Calculated properties

RPBE//r2SCAN+rVV10 run on α-cristobalite SiO2(101) with 4.9 single silanols per nm², etch step (*CH2)Si(CH3)3 + HF(g) + H2O(g) → *CH3 + H2O(g) + SiF(CH3)3(g) (HF breaking the last Si-C back bond, with H2O as the proton's relay), 1.63 nm² cell (remark: not checked against measurements) finished: E(slab with both reactants co-adsorbed) − E(slab) − ΣE(isolated molecules) = -0.84 eV, overall reaction energy (isolated reactants to isolated products) = -1.73 eV, reaction energy from separated reactants to adsorbed products = -1.69 eV, ΔE for desorbing both volatile reaction products = -0.03 eV
LDA run on Mg- and Nb-codoped o-ZrO2 (Pca2₁), Mg at 3.12% and Nb at 6.25% of the cation sublattice, stress-free, one quasi-random Zr29Nb2MgO64 cell, uniform polarization reversal with the polar and spacer layers swapping roles (remark: not checked against measurements) finished: energy difference between the reversed and initial states at fixed dopant positions = -1.3 meV per formula unit, Ps = ΔP/2 along the c axis = 56.5 μC/cm2
HSE06 run on monoclinic HfO2 in P21/c, Lu on Hf's site next to Ta on Hf's site, charge -1, spin 1/2, about C1 symmetry, nucleus: Lu with 7 O at 2.15 to 2.35 Å, part of the defect, 3.3 Å from the atom with the most spin finished: atomic spin population (Voronoi partitioning) = 0.001 electrons
r2SCAN on r2SCAN+rVV10 geometries run on hydroxylated anatase TiO2(001) surface (4.7 terminal OH/nm²), reacted F2 (split into 2 × F (on Ti)), coverage 0.78 per nm² (remark: the real surface's full reconstruction is left out; other products may be lower) finished: adsorbate-induced vacuum level shift relative to the adsorbate-free surface = 0.38 eV
r2SCAN on r2SCAN+rVV10 geometries run on GeSe2 with an amorphous structure, reaction Se-Se + CH3OH → Se-OCH3 + H-Se of one molecule with one Se-Se bond, mean over 3 typical bonds (remark: barely checked against measurements; a learned potential made the glass; probably about 0.2 eV too low, to judge by coupled cluster on molecules) finished: ΔE‡ relative to the molecule's lowest minimum beside the bond = 2.48 eV
DD-PBE0 run on Cl occupying the oxygen site in amorphous 1:3:6 In-Ga-Zn oxide, at an O site originally bonded to Ga at 1.82 Å, Ga at 1.83 Å, Zn at 1.98 Å (remark: a learned potential made the glass; not checked against measurements; one site in one model; includes a lasting rearrangement of the glass) finished: Fermi level, counted upwards from the conduction band minimum, at which the ion takes two electrons and parts into a neutral O vacancy and a distant ion (charge +1) = -0.52 eV
HSE06 run on c-boron nitride, (V_{B}–Si_{B}) defect complex, charge -1, spin 1/2, about Cs symmetry, nucleus: N with 4 B at 1.56 to 1.58 Å, 2.43 Å from the atom with the most spin, mean of 2 alike finished: net p-electron spin within the atom's projector augmented-wave sphere = 0.032 electrons
rev-vdW-DF2 run on 6L WS2 with layer sequence AbA–BcB–AbA–CaC–AbA–BcB (bottom to top), sites lettered from the bottom, anions in capitals (remark: not checked against measurements) finished: energy of the valence band top measured from the vacuum level above = -5.401 eV, CB edge position vs. top vacuum level = -4.354 eV
detailed balance with unit sticking on optB88-vdW//rev-vdW-DF2 run on cyclo[C(CH2CH3)CH2CH2CH2CH] adsorbed on Al-terminated NiAl(100) (remark: the same calculation in rev-vdW-DF2 missed its lab check on binding energies) finished: log₁₀ of the desorption rate coefficient in s⁻¹ at 200 °C = -1.0, log₁₀ of the desorption rate coefficient in s⁻¹ at 300 °C = 2.4, log₁₀ of the desorption rate coefficient in s⁻¹ at 400 °C = 4.7
r2SCAN+rVV10//rev-vdW-DF2 run on reaction Hacac* → acac* + H* on Al/Cu-terminated η2-CuAl(001) (axes b < c < a), Hacac: acetylacetone (enol), acac: acetylacetonate (remark: not checked against measurements) finished: reaction energy relative to isolated adsorbed species, without coadsorbate interactions = -0.20 eV
r2SCAN-D4//ωB97X-D3(BJ) run on reactant complex of the gas-phase protolysis TaHCp2Cl2 + HCl → TaCp2Cl3 + H2, singlet (remark: not checked against measurements) finished: H(298 K) − ΣH(free reactants, 298 K) = -38.0 kJ/mol
ωB97M-V//ωB97X-D3(BJ) run on gas-phase ion-pair formation e⁻ + Hf(OMe)4(NMe3) → Hf(OMe)4⁻ + NMe3⁺ + e⁻ (remark: not checked against measurements) finished: thermochemical threshold at 0 K = 9.31 eV
ωB97M-V//ωB97X-D3(BJ) run on gas-phase abstraction MoH2(EtCp)2 + OH → MoH2(cyclo[C(CHCH3)CHCHCHCH])(EtCp) + H2O (remark: this method missed its lab check on transition metals' reaction enthalpies) finished: enthalpy of reaction at 298 K = -113.8 kJ/mol, reaction Gibbs free energy (T = 100 °C, p = 1 bar) = -119.7 kJ/mol, reaction Gibbs free energy (T = 200 °C, p = 1 bar) = -121.4 kJ/mol, reaction Gibbs free energy (T = 300 °C, p = 1 bar) = -123.0 kJ/mol, reaction Gibbs free energy (T = 400 °C, p = 1 bar) = -124.7 kJ/mol
rev-vdW-DF2 run on Ru(0001), with a quarter layer of O in hcp hollows (2×2), band of the symmetric Ru-O stretch of O bonded to three Ru and Ti (the higher in wavenumber of 2 such; one mode per cell) at the reacting site after the step TiCl4 → TiCl3* + Cl*, 1.0 nm² cell (remark: the product may have lower forms) finished: d_avg of the bonds involved in the stretching mode = 2.194 Å
transition-state theory on ωB97M-V//r2SCAN+rVV10 run on β-Si3N4(0001) passivated by 6.0 NH2 and 6.0 NH per nm², etch step (*N)2(*NH)Si(NH2) + HI(g) → (*N)2(*NH)SiI + NH3(g) (HI replacing NH2), 1.50 nm² cell (remark: r2SCAN+rVV10 missed its lab check on barriers; a higher saddle may lie on the way; the saddle covers only a later part of the step; the saddle may be that of another motion) finished: lg(k/s⁻¹) at 25 °C, reactant already adsorbed = -18.5, lg(k/s⁻¹) at 250 °C, reactant already adsorbed = -4.6, lg(k/s⁻¹) at 600 °C, reactant already adsorbed = 2.9
HSE06 run on 4H-silicon carbide, substitutional vanadium impurity at the Si site paired with a substitutional P impurity at the C site, in its lowest form at each charge (remark: not checked against measurements) finished: hydrostatic strain-induced shift in formation energy for charge state q = 0 at ΔV/V = -1.5% = 330 meV, hydrostatic strain-induced shift in formation energy for charge state q = 0 at ΔV/V = +1.5% = -323 meV, strain-induced shift in formation energy under -2% in-plane biaxial strain on (001), charge state q = 0 = 1011 meV, strain-induced shift in formation energy under +2% in-plane biaxial strain on (001), charge state q = 0 = -977 meV, strain-induced shift in formation energy for the lowest-energy defect orientation, uniaxial stress along [100], -1% strain, q = 0 = 193 meV, strain-induced shift in formation energy for the lowest-energy defect orientation, uniaxial stress along [100], +1% strain, q = 0 = -200 meV
r2SCAN+rVV10 run on vacuum-separated HfO2 (111) slab containing 6 cation layers and constructed from the monoclinic structure (space group P21/c), bare, doped with 1 Si for Hf per 49 Å² cell, dopants in the second cation layer (remark: not checked against measurements; the k-mesh can miss a band edge) finished: ionization energy of the surface near the dopants = 6.93 eV, ionization energy I of the face farther from the dopants = 6.96 eV, electron affinity (EA) at the face closest to the dopants = 2.55 eV, electron affinity χ on the far side of the film = 2.57 eV, computed energy band gap (counting any surface states) = 4.38 eV
LDA on r2SCAN+rVV10 geometries run on isolated (100)-oriented ZnO film with 6 cation layers, taken from the body-centred tetragonal P42/mnm structure, indexed on a 5.5 × 5.5 × 3.3 Å cell, 2×1 cell, with 2 H2O taken up on each face per 36 Å² cell (remark: not checked against measurements) finished: 0 K formation energy E_form relative to wurtzite bulk (P63mc) and H2O(g) = 12.6 meV per cation, ΔE of the parent bulk phase versus wurtzite (P63mc) = 73.0 meV per cation
LC-ωPBE-D3(BJ)/SMD//B3LYP-D4 run on the aqueous cleavage of the Sn-O bond of Sn(OH)-OSnOH (a cluster model of SnO) by HF, 3 further explicit waters, etchant at 1 mol/L, a path on which the metal first binds the new group (remark: this method missed its lab check; no saddle was found, so a constrained structure stands in for it; includes the metal's uptake of water; the metal may hold too few waters; forms with a further bridge, which can be much lower, were left out) finished: Gibbs energy at 25 °C of the second transition state, where the tin–oxygen bond breaks, referenced to infinitely separated reactants = -85.7 kJ/mol
BEEF-vdW on rev-vdW-DF2 geometries run on clean Ta-terminated θ-TaN(0001), ordered monolayer of the phosphonic acid C12H27O3P (R-PO(OH)2 → RPO3H* + ½ H2, R = dodecyl), 3.84 molecules per nm², 2 per cell (remark: this kind of calculation missed its lab check; such changes were mostly too negative; a head's P has sunk onto the metal, so it's no plain phosphonate; a packing with broken molecules is lower, so the layer may not last; a proton has passed between the heads, so the equation gives their average form) finished: work-function modification Δϕ due to the coating = -2.02 eV
rev-vdW-DF2//r2SCAN+rVV10 run on (10-10) surface of AlN, capped with one F per top-layer Al and one H per top-layer N, after removal of 2.2 N per nm² with 3 F put in place of each, reaction N(surface) + 3 HF(g) → 3 F(surface) + NH3(g), 0.93 nm² cell (remark: not checked against measurements; a rebuilt layer, which a real surface needn't reach) finished: integral reaction energy at this coverage, averaged from zero coverage = -2.68 eV, average ΔE of reaction over the coverage range from 1.1 per nm² to the present coverage = -3.28 eV
LAK ΔSCF on r2SCAN geometries run on amorphous In-Ga oxide (In:Ga = 1:2), Ga atom (with a share of the trapped electrons; neighbours O at 1.88, 1.99, 2.03 and 2.08 Å; nearest metal In at 2.74 Å; 1.72 Å from the defect) at an O vacancy (charge 0; the missing O was bonded to 1 In and 2 Ga; nearest metals In at 1.6 Å, Ga at 1.7 Å, Ga at 2.4 Å, Ga at 3.2 Å and Ga at 3.7 Å) (remark: not checked against measurements; a learned potential made the glass) finished: Ga 2p core-level binding energy shift relative to the Ga average in the defect-free film = -0.19 eV
r2SCAN+rVV10 run on Cl-covered Ge(111), reaction GeCl2(g) + Cl* → GeCl3* (insertion in a surface bond) at a surface Ge atom, 1.25 nm² cell (remark: not checked against measurements) finished: activation energy from the adsorbed state = 0.88 eV, apparent activation energy (TS relative to the separated reactants) = 0.57 eV, reverse reaction barrier = 0.87 eV, overall barrier height, largest energy difference between any state and a later, higher one = 0.88 eV
r²SCAN run on hexagonal lanthanum oxide in No. 164, (N_{O}–Al_{La}) defect complex, charge -1, on the O site with 4 La at 2.37 to 2.45 Å (remark: such values missed their lab check) finished: O 1s initial-state CLS (binding-energy scale, perfect-crystal reference) of one atom at a distance of 2.2 Å from the defect centre = 0.05 eV, mean initial-state O 1s binding energy shift of 2 atoms at 2.4 Å from the defect centre, relative to the pristine crystal = -0.07 eV, mean initial-state O 1s binding energy shift of 2 atoms at 3.4 Å from the defect centre, relative to the pristine crystal = -0.43 eV, O 1s initial-state CLS (binding-energy scale, perfect-crystal reference) of one atom at a distance of 3.5 Å from the defect centre = -0.07 eV, O 1s initial-state CLS (binding-energy scale, perfect-crystal reference) of one atom at a distance of 3.6 Å from the defect centre = -0.07 eV, O 1s initial-state CLS (binding-energy scale, perfect-crystal reference) of one atom at a distance of 4.1 Å from the defect centre = -0.08 eV
DD-PBE0 on HSE06 geometries run on wurtzite GaN in P63mc, Ca on Ga's site next to Sn on Ga's site, charge +1, spin 1/2, about C1 symmetry, nucleus: Sn with 4 N at 2.00 to 2.05 Å, part of the defect, 4.9 Å from the atom with the most spin (remark: rough, as it's sensitive to the k-mesh; the isotropic part lacks core polarization) finished: isotropic ¹¹⁹Sn hyperfine coupling constant A_iso = 1.16 MHz, anisotropic part (A∥ − a)/2 of the ¹¹⁹Sn hyperfine interaction = -0.20 MHz
LAK + Landauer transport run on Σ19 (116)[1-10] symmetric tilt bicrystal of bcc W with C at the grain boundary, interstitial, 3.23 solute atoms per nm² (remark: the same calculation in r2SCAN missed its lab check on pure metals' clean boundaries; the functionals differ widely on the added resistance; may not be converged) finished: ΔRA relative to the clean boundary = -0.39 fΩ m², RA product = 1.18 fΩ m², mean electron reflection probability = 47.8 %, Landauer–Büttiker conductance per unit area = 0.4037 ×10¹⁵ S/m²
BEEF-vdW on rev-vdW-DF2 geometries run on uncoated rutile-phase SnO2(110), ordered monolayer of the carboxylic acid C19H38O2 (R-COOH → RCOO* + H*, R = octadecyl, H* on a surface anion) (remark: not checked against measurements; sensitive to the slab's thickness; a small difference, which magnifies errors; at one density or more, not every molecule is bonded to the surface; at one density or more, protons moved, so the layer isn't quite the equation's product) finished: energy change per molecule added on taking the packing density from 3.11 to 4.66 per nm² (negative if energy is released) = -1.6 eV
r2SCAN+rVV10 run on CF2 adsorbed on bare Cu(110), coverage 0.93 per nm², intact (remark: this method missed its lab check) finished: energy of adsorption, negative when adsorption is favorable = -2.03 eV
B3LYP-D4/C-PCM run on first intermediate in the aqueous oxidation of the Si-H bond of Si(SiH3)(CH3)(OH)-H (a cluster model of silicon with carbon) by peracetic acid, 3 further explicit waters, etchant at 1 mol/L, multistep oxidation; at this point: adduct finished: distance between the central Si and the leaving H = 1.491 Å
r²SCAN run on glassy In2O3, In atom (bonded to 5 O; 3.18 Å from the defect) at interstitial H (charge +1; as a hydroxyl; nearest metals In at 2.6 Å, In at 2.7 Å, In at 2.8 Å, In at 2.9 Å and In at 2.9 Å) (remark: not checked against measurements; a learned potential made the glass; without the cell's charged background, about 0.2 eV higher per unit of positive charge; with the core hole its sign may differ) finished: initial-state indium 1s core-electron binding energy minus its mean value in the film without defects = 0.28 eV, In 1s binding energy shift in the initial-state approximation, relative to the same atom without the defect = 0.09 eV
r2SCAN+rVV10 run on LiF(100), ligand transfer F* + NbCl5 → Cl* + NbFCl4, which hands Cl to a top Li atom (originally bonded to 5 F), 1.18 nm² cell finished: change in zero-point energy from the adsorbed state to the transition state = 0.01 eV, zero-point correction to the apparent activation barrier, measured from the separated reactants = 0.02 eV, zero-point energy correction to the pre-reaction adsorption energy = 0.01 eV, zero-point correction to ΔEr, non-interacting reactants to non-interacting products = 0.00 eV
HSE06 on r2SCAN geometries run on In-Ga-Zn oxide (amorphous, 1:2:1 metal atomic ratio), O atom (bonded to 2 In, 1 Ga and 1 Zn at 2.12 to 2.22 Å), defect-free, quenched sample 6 (remark: such values missed their lab check; a learned potential made the glass) finished: ¹⁷O quadrupolar coupling constant C_Q = 4.60 MHz